First-principles data

Calculations on tetragonal Fe<sub>3</sub>Co<sub>4</sub>Al (No. 123) with PBEsol yield an average transport spin polarization P (phonon scattering only) of 89 %, a max. current spin polarization P<sub>max</sub> over all directions (e–ph scattering only) of 90 %, an absolute value of the average spin polarisation of the phonon-limited current of 89 % and a ρ<sub>ph</sub>(300 K) along the most conductive axis of 4.17 μΩ-cm.

With PBEsol, we obtain for orthorhombic CoPd<sub>2</sub> (No. 71) an average transport spin polarization P (phonon scattering only) of 90 %, a max. current spin polarization P<sub>max</sub> over all directions (e–ph scattering only) of 91 %, an absolute value of the average spin polarisation of the phonon-limited current of 90 % and a ρ<sub>ph</sub>(300 K) along the most conductive axis of 2.28 μΩ-cm.

With PBEsol, we obtain for orthorhombic Fe<sub>13</sub>Ga<sub>3</sub> (No. 38) an average transport spin polarization P (phonon scattering only) of 86 %, a max. current spin polarization P<sub>max</sub> over all directions (e–ph scattering only) of 87 %, an absolute value of the average spin polarisation of the phonon-limited current of 86 % and a ρ<sub>ph</sub>(300 K) along the most conductive axis of 23.20 μΩ-cm.

Calculations on tetragonal NbMn<sub>2</sub>Ni<sub>9</sub> (No. 123) with PBEsol yield an average transport spin polarization P (phonon scattering only) of 34 %, a max. current spin polarization P<sub>max</sub> over all directions (e–ph scattering only) of 35 %, an absolute value of the average spin polarisation of the phonon-limited current of 34 % and a ρ<sub>ph</sub>(300 K) along the most conductive axis of 17.35 μΩ-cm.

With PBEsol, we obtain for tetragonal Co<sub>4</sub>Zn (No. 87) an average transport spin polarization P (phonon scattering only) of 94 %, a max. current spin polarization P<sub>max</sub> over all directions (e–ph scattering only) of 95 %, an absolute value of the average spin polarisation of the phonon-limited current of 94 % and a ρ<sub>ph</sub>(300 K) along the most conductive axis of 4.66 μΩ-cm.

With PBEsol, we obtain for trigonal Fe<sub>7</sub>Ni<sub>2</sub> (No. 164) an average transport spin polarization P (phonon scattering only) of 95 %, a max. current spin polarization P<sub>max</sub> over all directions (e–ph scattering only) of 96 %, an absolute value of the average spin polarisation of the phonon-limited current of 95 % and a ρ<sub>ph</sub>(300 K) along the most conductive axis of 4.79 μΩ-cm.